First-principles data

- Pd (space group Fm-3m), tensile loading in the [100] direction, uniaxial stress state: DFT (r2SCAN) (remark: a lower, probably false magnetic state was set aside; past the first instability in r2SCAN) transverse strain perpendicular to the loading direction and to [010] at 37.5% tensile strain -7.0 %, transverse strain perpendicular to the loading direction and to [010] at 40% tensile strain -7.2 %, transverse strain perpendicular to the loading direction and to [010] at 42.5% tensile strain -7.3 %, transverse strain perpendicular to the loading direction and to [010] at 45% tensile strain -7.4 %
- rutile O2Sn (space group P42/mnm), S replacing O, charge +1, spin 1/2, about C2v symmetry, nucleus: S with 3 Sn at 2.36 to 2.40 Å, part of the defect and with the most spin: r2SCAN on HSE06 geometries (remark: this charge is never the stable one; the isotropic part lacks core polarization) isotropic hyperfine parameter a for ³³S 60.8 MHz, uniaxial hyperfine constant (A∥ − a)/2 of sulfur-33 70.0 MHz
- antipolar orthorhombic (Pbca) ZrO2 with S on 6.25% of the anion sites, variable-cell relaxation to zero stress, Zr32O60S4 supercell: HSE06 on r2SCAN+rVV10 geometries (remark: not checked against measurements) highest occupied level relative to that of the polar Pca2_1 phase, aligned at the anions -0.19 eV, conduction-band-minimum shift from the polar Pca21 phase's value, anion-aligned -0.16 eV
- amorphous-phase InGaZnO4, O atom (bonded to 2 In and 1 Ga; 3.02 Å from the defect) at an O vacancy holding one H (charge -1; as H on metal; the missing O was bonded to 3 In; nearest metals In at 1.7 Å, In at 1.8 Å, In at 2.2 Å, Zn at 3.1 Å and In at 3.2 Å): LAK on r2SCAN geometries (remark: such values missed their lab check; a learned potential made the glass; it may ionize in a larger cell; metals trap two of the electrons, and in HSE06 such forms are almost never as stable as charge +1) ¹⁷O quadrupole coupling constant (C_Q) 4.33 MHz
- bare (111)-oriented iridium surface, ordered monolayer of the thiol C10H5F17S (R-SH → RS* + ½ H2, R = 1H,1H,2H,2H-perfluorodecyl), grafting density 3.14 molecules/nm², 2 per simulation cell: rev-vdW-DF2 number of tail bonds in the gauche conformation 0 per cell, mean number of adsorbate–substrate bonds 2.5 per molecule, mean bond length between adsorbate S and surface Ir 2.47 angstrom
- SiO2 on the (110) surface of Si0.75Ge0.25 constrained in plane to the silicon lattice, Si atom (bonded to 1 P at 2.34 Å, 2 Si at 2.35 to 2.36 Å and 1 Ge at 2.45 Å; bonded to the added P; 0.8 Å into the Si0.75Ge0.25 from the interface) at a Si dangling bond (backed by two O and one Si) with P in place of the Si (charge 0; 1.5 Å into the amorphous SiO2 from the interface) in a stack: r2SCAN ΔSCF on HSE06 geometries (remark: atoms' shifts narrowly missed their lab check; one small model of the interface; the frozen core made Si's shifts 12% too large in test molecules) defect-induced shift in the Si 2p binding energy of the same atom 0.08 eV
- Ge(001)–GeO2 interface, Ge atom (bonded to 1 H at 1.51 Å, 1 O at 1.78 Å and 2 Ge at 2.41 to 2.42 Å; bonded to the added H; 1.0 Å into the Ge from the interface) at interstitial H (charge -1; 0.1 Å into the amorphous GeO2 from the interface) in a stack: hybrid DFT (HSE06) (remark: one small model of the interface; includes a wider rearrangement of the stack; atoms move off their sites) ground-state intrinsic atomic orbital (IAO) charge on the germanium atom 0.58 e
- otherwise clean InAs(110) surface, reaction SH* → S* + H* (decomposition of an adsorbed fragment; the group's H moves to a surface As atom that is three or more bonds from its site, and its S atom bonds to a surface In atom that is two bonds from its site) at two bonded surface atoms (In-SH and As-H), 1.57 nm² supercell: RPBE//r2SCAN+rVV10 (remark: r2SCAN+rVV10 missed its lab check on barriers) forward reaction barrier, Ea,fwd 0.95 eV, reverse activation barrier with an intermediate as starting state 0.02 eV
- the reaction CH2CH* → C2H2* + H* on Al/Cu-terminated θ-CuAl2(101): harmonic transition-state theory on RPBE//rev-vdW-DF2 log10 of the forward rate constant in s⁻¹ at 200 °C 1.0, log10 of the forward rate constant in s⁻¹ at 300 °C 3.0, log10 of the forward rate constant in s⁻¹ at 400 °C 4.5, log10 of the reverse rate coefficient in s⁻¹ per surface site at 300 °C, for unit coverages of the reacting species 4.7
- a 6-atom Pt cluster on monolayer MoTe2, unreacted with the surface: DFT-PBEsol (remark: the same calculation in r2SCAN+rVV10 missed its lab check; rests on an intact structure that is metastable against reacting with the surface; the flat form isn't level) heaped or upright minus flat-lying energy difference -0.51 eV
- zinc-blende Si0.5Ge0.5, Au replacing Si, an ordered alloy, charge +1, spin 1, about C1 symmetry, nucleus: Si with 4 Ge at 2.38 to 2.42 Å, 3.98 Å from the atom with the most spin: DD-PBE0 on HSE06 geometries (remark: the ground state is unsure; the isotropic part lacks core polarization) isotropic HFCC of ²⁹Si -4.95 MHz, anisotropic ²⁹Si hyperfine constant b (A∥ = a + 2b) -1.82 MHz
- an O vacancy holding one H in amorphous In-Si oxide (In:Si = 14:1), mean over 3 sites with 3 In around the site, Fermi level at the conduction band minimum, against ½O2 and ½H2: hybrid DFT (HSE06) (remark: a learned potential made the glass; not checked against measurements; some of its traps are shallow in r2SCAN, and may ionise in a larger cell; at some sites another trap is over 1 eV lower) energy of formation for charge state -1 4.24 eV